According to HSE06 hybrid DFT, Cl on C's site next to Ti on Si's site in 4H-SiC (space group P63mc) (4H polytype, charge +2, spin 1/2, on the quasi-cubic site of C and the quasi-cubic site of Si, about Cs symmetry, nucleus: Si with 4 C at 1.82 to 1.91 Å, 3.23 Å from the atom with the most spin, mean of 2 alike) (remark: the isotropic part lacks core polarization) has a smallest-magnitude principal value of the ²⁹Si hyperfine tensor of -8.27 MHz, a ²⁹Si A-tensor principal component of second-largest magnitude of -9.02 MHz and a ²⁹Si principal hyperfine coupling constant of largest magnitude of -11.3 MHz.